When a defect pair of a substitutional As impurity at the Si site and a C monovacancy in 4H-silicon carbide in P6₃mc (in its lowest form at each charge) is calculated with r2SCAN (remark: not checked against measurements), the P_min (q = -1, EF at VBM), lowest principal value of the elastic dipole tensor Pij (P > 0 for expansion) is -15.7 eV, the intermediate principal value of the elastic dipole tensor (positive = expansive) for charge state -1, Fermi level at the VBM is 8.2 eV and the largest principal elastic dipole component, q = -1, Fermi level referenced to and set at the VBM (positive sign for lattice dilation) is 13.6 eV.

We ran PBEsol ΔSCF on r²SCAN+rVV10 geometries on a Si atom (bonded to N and 3 C) of intact adsorbed SiMe3(NMe2) on bare MgO(100) (coverage 0.71 per nm²) (remark: not checked against measurements) and found that its chemical shift of the silicon 2p3/2 binding energy relative to Si with one N and 3 C neighbours in N,N-dimethyltrimethylsilylamine vapour is -0.17 eV.

When the conversion of [MoO₂(OH)₂(H₂O)] to [MoO₂(C₂H₅O₂)(OH)(H₂O)] in water with uptake of C₂H₆O₂ and release of H₂O (ligand, in any protonation state: ethylene glycol) is calculated with ωB97M-V/C-PCM//B3LYP-D4 with no outer waters (remark: not checked against measurements, and ωB97M-V/SMD's mean absolute error on binding constants is 8.1 log units), the decadic logarithm of Keq at 25 °C is 2.6.

When an O atom (neighbours Ga at 1.84 Å (which has 4 O), Ga at 1.85 Å (3 O), In at 2.13 Å (6 O); 2.73 Å from the defect) at an O vacancy holding one H (charge +1; as H on metal; the missing O was bonded to 2 Ga and 1 Zn; nearest metals Ga at 1.8 Å, Ga at 2.1 Å, Ga at 3.2 Å, Zn at 3.4 Å and Zn at 3.4 Å) in amorphous In-Ga-Zn oxide (In:Ga:Zn = 1:1:2) is calculated with HSE06 ΔSCF on r²SCAN geometries (remark: not checked against measurements; a learned potential made the glass; includes a lasting rearrangement of the glass; without the cell's charged background, about 0.2 eV higher per unit of positive charge), the XPS chemical shift ΔEb of the O 1s level relative to its mean in the defect-free film is 0.46 eV.

We ran transition-state theory on RPBE//r²SCAN+rVV10 on the etch step (*N)3Si(NH2) + H2O(g) → (*N)3Si(OH) + NH3(g) (H2O replacing NH2) on amorphous Si₃N₄ substrate covered with NH₂ at 4.3 per nm² and NH at 4.3 per nm² (at the Si that starts bonded to N at 1.73, N at 1.73, N at 1.79 and N at 1.79 Å, whose 1.73 Å bond breaks, 1.16 nm² cell) (remark: r2SCAN+rVV10 missed its lab check on barriers; its edge-sharing tetrahedra may be unusually reactive; one patch of a glass that a learned potential made; one site of one small amorphous model; the surface is metastable, as it has a lower form) and found that its log base 10 of the number of barrier crossings per second per open site from the gas at 250 °C and 1 Torr is -9.3, its log base 10 of the number of barrier crossings per second per open site from the gas at 600 °C and 1 Torr is -4.9, its log10 of the rate constant in s⁻¹ for passage from the adsorbed state through the TS at 25 °C is -10.3 and its log10 of the rate constant in s⁻¹ for passage from the adsorbed state through the TS at 250 °C is -0.7.

We ran r²SCAN + T-matrix and Boltzmann transport on a substitutional Sn impurity at the B site in cubic boron phosphide (charge +1, no free-carrier scattering) (remark: this method missed its lab check on dopants that give free carriers) and found that its n_defect for a 10% reduction in κL at 300 K is 9.7e+17 cm^-3 and its n_defect for a 50% reduction in κL at 300 K is 2.7e+19 cm^-3.

When rocksalt AlN co-doped with 2.08% Zn on the cation sublattice and 2.08% O on the anion sublattice (stress-free, one quasi-random Al47ZnN47O cell) is calculated with HSE06 on r²SCAN+rVV10 geometries (remark: not checked against measurements), the highest occupied level relative to that of the wurtzite phase, aligned at the anions is 0.75 eV and the conduction band minimum relative to that of the wurtzite phase, anion-aligned is 1.37 eV.

When Co lattice-matched in-plane to an Re(0001) substrate is calculated with rev-vdW-DF2 (remark: the same calculation in r2SCAN+rVV10 missed its lab check on wetting), the energy cost per film atom of growing monolayer 1 from strain-free bulk metal (negative when wetting is favoured) is 0.07 eV, the energy per atom to add ML 2, referenced to strain-free bulk metal is 0.27 eV, the energy per atom to add ML 3, referenced to strain-free bulk metal is 0.31 eV, the excess surface energy of the monolayer-covered substrate over the bare substrate, bulk-metal reference is 0.17 J/m^2, the Eb(1 ML) = (E_slab + N E_atom − EML/slab)/N is 5.10 eV and the burial energy per atom of the first monolayer, below the substrate's top layer is 0.48 eV.

When interstitial Cu in α-quartz SiO2 in P3221 (net spin 1 μB at charge +2 and 0 μB at charge +1, in a metastable form at charge +1) is calculated with DD-r²SCAN, the (2+/+) thermodynamic transition level above the valence band edge is 3.46 eV and the (2+/+) thermodynamic transition level below the conduction band edge is 7.12 eV.

We ran transition-state theory on rev-vdW-DF2//r²SCAN+rVV10 on (ethylcyclopentadienyl)(pyrrolyl)ruthenium adsorbed on clean Ru(0001) surface (1.01 nm² cell, gas at 10 Pa) (remark: this method missed its lab check on desorption; crowded by its periodic images; the adsorbed molecule has a nearly broken bond) and found that its log10 of the equilibrium site occupancy (fraction of sites) by the intact molecule at 250 °C, neglecting reactions is 0.0.

When the Si-P complex formed by replacing two Cu atoms with one Si and one P in copper (Cu) in Fm3̄m (108-site supercell, 2.89 Å apart, on lattice sites 2.53 Å apart, sharing 4 host neighbours) is calculated with RPBE on rescaled r²SCAN geometries (remark: the same calculation in r2SCAN missed its lab check on indium's pairs in Cu and Ag), the binding energy (positive for attraction) is -0.117 eV.

When LiPtGa₂ in Fm3̄m ((111) top surface, current along [10-1], single crystal with fully diffuse surfaces) is calculated with r²SCAN + a Boltzmann size-effect model (remark: not checked against measurements; its bulk resistivity comes from a calculation that missed its lab check), the 295 K resistivity of a square nanowire, 5 nm × 5 nm cross-section is 34.3 μΩ cm, the 295 K resistivity of a square nanowire, 10 nm × 10 nm cross-section is 22.1 μΩ cm and the 295 K resistivity of a square nanowire, 20 nm × 20 nm cross-section is 16.0 μΩ cm.

When an isolated Mo adatom on Ir(111) covered with 0.25 ML of I is calculated with PBEsol (remark: the same calculation in r2SCAN+rVV10 missed its lab check on metal adatoms; the adatom is metastable, as it's lower once it enters or rearranges the surface; the added element's arrangement is assumed), the adsorption energy relative to the free atom (negative = bound) is -6.224 eV.

When solid Zn(C8H11N2)(Et) (C8H11N2 has SMILES CC(C)N=Cc1ccc[n-]1) (molecular crystal, space group P21/c, 4 formula units per primitive cell) is calculated with r²SCAN-D4//rev-vdW-DF2 (remark: the same calculation in rev-vdW-DF2 missed its lab check on differences between like compounds), the static energy of sublimation ΔE_sub, phonons and molecular vibrations excluded is 105.5 kJ/mol, the sublimation enthalpy at 298 K, estimated as the static lattice energy magnitude minus 2RT is 100.5 kJ/mol and the dispersion component (D4) of the static energy of sublimation is 57.9 kJ/mol.

When an O vacancy in amorphous In-Zn oxide (In:Zn = 1:5) is calculated with DD-PBE0 (remark: a learned potential made the glass; not checked against measurements), the standard deviation over sites of the lowest single-hop vacancy migration barrier, charge +2 is 0.36 eV.

We ran HISS on nitrogen substituting for oxygen in amorphous gallium zinc oxide with Ga:Zn = 1:1 (at an O site originally bonded to Ga at 1.89 Å, Zn at 1.94 Å, Zn at 1.97 Å, Zn at 2.05 Å) (remark: a learned potential made the glass; not checked against measurements, and a related check on crystals missed; one site in one model) and found that its ΔE for filling V_O with ½N₂ (q = 0 → -1, EF = E_CBM, negative if favorable) is -1.26 eV and its ΔE for filling V_O with ½N₂ (q = +2 → -1, EF = E_CBM, negative if favorable) is -3.96 eV.

When a suspended (001)-oriented film, 0.5 nm in thickness, of titanium monosilicide (TiSi) in Pnma (8 atomic layers, both faces Si/Ti-terminated and cut 1.13 Å above the next Si/Ti layer, 300 K, current along [010]) is calculated with PBEsol on rescaled r²SCAN geometries (remark: not checked against measurements), the ballistic conductance per unit width is 4.87 G₀/nm, the ballistic conductance per unit cross-sectional area is 0.760 ×10¹⁵ S/m², the (G_bal/A)/(G_bal/A)_bulk is 2.89 and the CRTA conductivity divided by the bulk value at identical τ is 2.80.

When the aqueous cleavage of the In-O bond of In(OH)2(H2O)-OIn(OH)2(H2O) (a cluster model of In2O3) by oxalic acid (3 further explicit waters, etchant at 1 mol/L, a path on which the metal first binds the new group) is calculated with PBE0-D3(BJ)/SMD//B3LYP-D4 (remark: this method missed its lab check; rough, as its top isn't a saddle; the metal has fewer neighbors than in many solids, so may react far more easily than its film; the metal may hold too few waters; ωB97M-V's barriers on metals are below measured ones; forms with a further bridge, which can be much lower, were left out), the largest free energy barrier at 25 °C measured from the reactants or any preceding minimum is 50.5 kJ/mol and the log10 of the Eyring rate constant per bond (s⁻¹) at 25 °C and 1 M etchant is 4.0.

We ran HSE06 on Ge_ad on free-standing puckered single-layer GeSe (remark: a charge is only barely stable) and found that its favoured charge state q for EF in the middle of the gap is 0.00 e, its q_max (stable charge states) is 2 e and its most negative thermodynamically stable charge is -2 e.

We ran PBE0-D3(BJ)//ωB97X-D3(BJ) on dissociative ionization of gaseous IrF₂Cl into IrF₂ + Cl⁺ + 2 e⁻ by electron impact (remark: not checked against measurements) and found that its Eth (thermochemical, 0 K) is 15.58 eV.

We ran scalar-relativistic PBE0 on the Br–Tl pair (neutral atoms, isolated) (lowest electronic state found, head-on collision, by centre-of-mass energy) (remark: not checked against measurements; lacks spin-orbit coupling, which matters here) and found that its r_min(E = 1 eV) is 1.942 angstrom, its r_min(E = 3 eV) is 1.868 angstrom, its r_min(E = 10 eV) is 1.703 angstrom, its r_min(E = 30 eV) is 1.480 angstrom and its r_min(E = 100 eV) is 1.201 angstrom.

When Pca2₁ Hf₀.₅Zr₀.₅O₂ with 6.25% Ge on the cation sites ((111) film at -1% biaxial strain, one quasi-random Hf15Zr15Ge2O64 cell, uniform polarization reversal with oxygen crossing the cation planes, through Pbcm) is calculated with HSE06 on r²SCAN+rVV10 geometries, the theoretical Eg (at the transition state) is 5.3 eV.

When Mg-doped wurtzite ZnO with Mg on 50% of cation sites ((0001) film at +3% biaxial strain, one quasi-random Zn24Mg24O48 cell, uniform polarization reversal through the layered hexagonal structure) is calculated with r²SCAN+rVV10 (remark: not checked against measurements), the activation barrier for ferroelectric switching is 23.6 meV per formula unit and the ΔE between final and initial polarization states, E_final − E_initial, with dopants kept on their original sites is 0.1 meV per formula unit.

When iPrOH adsorbed on Si(100)-(2×1), with one NH2 and one H on each dimer, and every NH2 on the same side of the row (coverage 0.85 per nm², intact) is calculated with HSE06-D3//r²SCAN+rVV10 (remark: not checked against measurements), the E_ads (negative for stable adsorption) is -0.69 eV.